First-principles data

At the r²SCAN level, O interstitial in amorphous InGaZnO₄ (site geometry at q = 0: peroxide, O(1)–Zn 1.94 Å, O(1)–In 2.19 Å, O(2)–In 2.16, 2.20, 2.30 Å, EF = EC, ½O₂ reference) (remark: a learned potential made the glass; not checked against measurements, and a related check on crystals missed; one site in one model) shows a formation energy (charge 0) of 0.56 eV and a formation energy (charge -2) of -0.62 eV. According to DD-PBE0, F_O in amorphous In-Ga-Zn-O (In:Ga:Zn = 2:1:1) (at an O site with original Zn–O bonds of 1.99 and 2.02 Å and In–O bonds of 2.15 and 2.17 Å, EF at the CBM, referenced to ½F₂ and ½O₂) (remark: a learned potential made the glass; not checked against measurements; one site in one model) has a formation energy (charge +1) of -0.42 eV. According to rev-vdW-DF2, cyclo[CCH₂CH₂CHCHCHCH₂CH] on the Al termination of θ-CuAl₂(001) (remark: this method missed its lab check) has a formation energy (against CH4(g) and H2(g)) of 7.54 eV. At the rev-vdW-DF2 level, the cyclic adsorbate cyclo[C(CF₃)CHC(CF₃)OSiO] on an Ir(211) slab (remark: this method missed its lab check) shows a formation energy (against HF(g), CH4(g), H2O(g), SiH4(g) and H2(g)) of 4.92 eV. At the r²SCAN level, an O vacancy near the interface of HfO2/SiO2 on Si(110) (2.9 Å into the amorphous HfO2 from interface 2, the first interface of SiO2 with HfO2, at a site bonded to 4 Hf, Fermi level at the VBM of Si, against O2 molecules) (remark: one site in one model; the defect moves or rebonds away from this site; a lower structure may be missing; not checked against measurements) shows a formation energy (charge +2) of 3.17 eV. According to r²SCAN, N_O in amorphous In-Ga-Zn-O (In:Ga:Zn = 4:2:3) (O site with Ga, Zn and In neighbors at 1.85, 1.87 and 2.14 Å in the pristine host, Fermi level at the CBM, relative to ½N₂ and ½O₂) (remark: a learned potential made the glass; not checked against measurements, and a related check on crystals missed; a single hole may be bound too weakly; one site in one model) has a formation energy (charge 0) of 4.54 eV. According to rev-vdW-DF2, atomic Si adsorbed on Si-terminated tetragonal MoSi2(112) (remark: this method missed its lab check) has a formation energy (against SiH4(g) and H2(g)) of -0.19 eV. At the optB88-vdW//rev-vdW-DF2 level, SiHOC(CH3)(CHC(CH3)(O)) adsorbed on Ni/Si-terminated NiSi(010) (axes b < a < c) (remark: the same calculation in rev-vdW-DF2 missed its lab check) shows a formation energy (against CH4(g), H2O(g), SiH4(g) and H2(g)) of 2.22 eV. According to HSE06 (relaxed in HSE06), interstitial O in amorphous In-Ga oxide (In:Ga = 2:1) (at a site where it rests at charge 0 as a peroxide ion, with O bonded to Ga at 1.88 Å, In at 2.39 Å, and O bonded to Ga at 1.90 Å, In at 2.23 Å, Fermi level at the conduction band minimum, against ½O2) (remark: a learned potential made the glass; not checked against measurements, and a related check on crystals missed; one site in one model; a lower form of another sort isn't counted) has a formation energy (charge -1) of 0.69 eV. At the HISS level, an O vacancy near the interface of amorphous SiO2 on amorphous InGaZnO4 (1.3 Å into the amorphous InGaZnO4 from interface 1, at a site bonded to 1 Ga + 2 In, Fermi level at the VBM of amorphous InGaZnO4, against O2 molecules) (remark: one site in one model; not converged with the cell's size; not checked against measurements) shows a formation energy (charge 0) of 4.05 eV. At the HISS level, interstitial H near the interface of Si3N4 on the polar faces of GaN (5.4 Å into the GaN from interface 2, the N face, (000-1), of GaN against Si3N4, bonded to 1 Ga + 1 N at charge +1, bonded to 3 Ga at charge -1, Fermi level at the VBM of GaN, against H2 molecules) (remark: one site in one model; the H stays a proton, with its electrons on the stack's own atoms; not checked against measurements) shows a formation energy (charge 0) of 3.01 eV. According to r²SCAN, O interstitial in amorphous In₂O₃ (peroxide configuration when the defect charge is 0, one O coordinated to In at 2.12 and 2.20 Å, the other to In at 2.17 and 2.21 Å, Fermi energy at the conduction band edge, relative to ½O₂) (remark: a learned potential made the glass; not checked against measurements, and a related check on crystals missed; a single hole may be bound too weakly; one site in one model) has a formation energy (charge -1) of 0.77 eV. At the HISS level, interstitial F in amorphous In-Ga-Zn-O with an In:Ga:Zn atomic ratio of 2:1:2 (fluoride site at q = -1, bond lengths F–In 2.12 and 2.48 Å, F–Zn 2.39 Å, EF at the CBM, referenced to ½F₂) (remark: a learned potential made the glass; not checked against measurements; one site in one model) shows a formation energy (charge -1) of -3.91 eV. At the r²SCAN+rVV10//rev-vdW-DF2 level, Mo((CH3)3CN)(N(CH3)2)2 adsorbed on Mo(321) (remark: the same calculation in rev-vdW-DF2 missed its lab check) shows a formation energy (against Mo(s), CH4(g), NH3(g) and H2(g)) of 3.46 eV. At the r²SCAN+rVV10//rev-vdW-DF2 level, CH₂C(C)CCH on Ru/Si-terminated RuSi(110) (CsCl prototype) (remark: the same calculation in rev-vdW-DF2 missed its lab check) shows a formation energy (against CH4(g) and H2(g)) of 8.07 eV. At the HISS level, amorphous gallium zinc oxide (Ga:Zn = 5:1 in atomic ratio) with interstitial fluorine (site of a twofold-coordinated fluoride anion at charge -1, F–Ga distances of 1.96 and 2.00 Å, Fermi energy at the conduction band edge, with respect to ½F₂) (remark: a learned potential made the glass; not checked against measurements; one site in one model) shows a formation energy (charge -1) of -4.10 eV. At the HISS level, a single Si vacancy in the near-interface region of SiO₂ on (110)-oriented Si (site coordinated to 4 Si in the Si layer, 2.9 Å from interface 1, Fermi level at the top of the Si valence band, with respect to elemental Si) (remark: one site in one model; a nearby site is lower; a lower state of another sort isn't counted; not checked against measurements) shows a formation energy (charge +1) of 4.02 eV and a formation energy (charge -2) of 6.56 eV. At the HISS level, an oxygen vacancy (V_O) in the vicinity of the β-Ga₂O₃(-201)/amorphous Al₂O₃ interface (3.4 Å into the amorphous Al2O3 from interface 2, at a site bonded to 3 Al, Fermi level at the VBM of β-Ga2O3, against O2 molecules) (remark: one site in one model; not checked against measurements) shows a formation energy (charge +1) of 2.53 eV and a formation energy (charge 0) of 7.20 eV. According to optB88-vdW//rev-vdW-DF2, atomic Co adsorbed on Co/Si-terminated CoSi(100) precovered with 13.7 Si per nm² (1.17 nm² cell) (remark: the same calculation in rev-vdW-DF2 missed its lab check on clean surfaces) has a formation energy (against Co(s)) of -0.27 eV and a change in adsorption energy from the clean surface (positive if weaker) of -1.35 eV. At the r²SCAN level, missing O atom near the interface of amorphous Al₂O₃ with amorphous InGaZnO₄ (z = 0.7 Å into a-InGaZnO₄ (z = 0 at interface 2), bonding neighbors: 1 Al, 1 Ga, 1 In, EF = 0 at the a-InGaZnO₄ VBM, O₂ molecules as chemical potential reference) (remark: one site in one model; not checked against measurements) shows a formation energy (charge +1) of 4.04 eV and a formation energy (charge 0) of 5.04 eV. According to optB88-vdW//rev-vdW-DF2, CH₂CN on Al-terminated RuAl(100) (remark: the same calculation in rev-vdW-DF2 missed its lab check) has a formation energy (against CH4(g), NH3(g) and H2(g)) of 1.99 eV. According to rev-vdW-DF2, adsorbed (CH₃)₃CNH on ε-TaN(10-11) (N termination) (remark: this method missed its lab check) has a formation energy (against CH4(g), NH3(g) and H2(g)) of 0.51 eV. At the optB88-vdW//rev-vdW-DF2 level, IrF₂ on the Si-terminated IrSi(011) surface (axes b < a < c) (remark: the same calculation in rev-vdW-DF2 missed its lab check; some starts fell apart, so it may be short-lived) shows a formation energy (against Ir(s), HF(g) and H2(g)) of 0.92 eV. At the rev-vdW-DF2 level, CH3CHC adsorbed on Si-terminated ZrSi2(021) (axes c < a < b) (remark: this method missed its lab check) shows a formation energy (against CH4(g) and H2(g)) of 2.61 eV. According to optB88-vdW//rev-vdW-DF2, CCHCHC(C)O on Rh(211) (remark: the same calculation in rev-vdW-DF2 missed its lab check) has a formation energy (against CH4(g), H2O(g) and H2(g)) of 5.06 eV. At the r²SCAN+rVV10//rev-vdW-DF2 level, CH₃CH(CH₃)NCHCNC(CH₃)CH₃ on Ni(111) (remark: the same calculation in rev-vdW-DF2 missed its lab check) shows a formation energy (against CH4(g), NH3(g) and H2(g)) of 7.09 eV. At the HSE level, missing O atom near the interface of amorphous HfO₂ with amorphous InGaZnO₄ (a-HfO₂ side, 1.8 Å from interface 1, site with 3 Hf nearest neighbors, Fermi level at the valence band maximum of a-InGaZnO₄, O₂ molecule reference) (remark: one site in one model; a charge may be bound only by the small cell; not checked against measurements) shows a formation energy (charge 0) of 6.02 eV. According to rev-vdW-DF2, CHOH on CO/Ru(0001) at a precoverage of 9.8 CO/nm² (surface cell area 1.02 nm²) (remark: this method missed its lab check on clean surfaces) has a formation energy (against CH4(g), H2O(g) and H2(g)) of 0.90 eV. At the r²SCAN level, substitutional N on the O site in amorphous Ga-Zn-O (Ga:Zn = 2:1) (O site, originally CN = 3 with r(O–Ga) = 1.84, 1.86, 1.87 Å, EC − EF = 0, w.r.t. ½N₂ and ½O₂) (remark: a learned potential made the glass; not checked against measurements, and a related check on crystals missed; one site in one model) shows a formation energy (charge +1) of 5.92 eV and a formation energy (charge -1) of 3.23 eV. According to DD-PBE0, interstitial O in amorphous In-Ga-Zn oxide (In:Ga:Zn = 3:2:1) (at a site where it rests at charge 0 as a peroxide ion, with O bonded to Ga at 1.91 Å, In at 2.16 Å, and O bonded to Zn at 1.98 Å, Ga at 2.01 Å, Fermi level at the conduction band minimum, against ½O2) (remark: a learned potential made the glass; not checked against measurements, and a related check on crystals missed; a single hole may be bound too weakly; one site in one model) has a formation energy (charge -1) of 0.09 eV. At the HSE06 (relaxed in HSE06) level, amorphous indium gallium oxide (In:Ga = 1:2 in atomic ratio) with interstitial oxygen (peroxide-type site, coordination in charge state 0: O_a (Ga 1.95 Å, In 2.25 Å), O_b (Ga 1.97 Å, In 2.30 Å), Fermi level: CBM, reference: ½O₂) (remark: a learned potential made the glass; not checked against measurements, and a related check on crystals missed; one site in one model; includes a lasting rearrangement of the glass) shows a formation energy (charge -2) of -1.51 eV. According to HISS, an interface-adjacent H interstitial in the Al₂O₃/GaN(0001) heterostructure (2.5 Å into the GaN from interface 1, the Ga face, (0001), of GaN against Al2O3, bonded to 1 N at charge +1, bonded to 2 Ga at charge -1, Fermi level at the VBM of GaN, against H2 molecules) (remark: one site in one model; its depth differs with its charge; not checked against measurements) has a formation energy (charge +1) of -1.87 eV.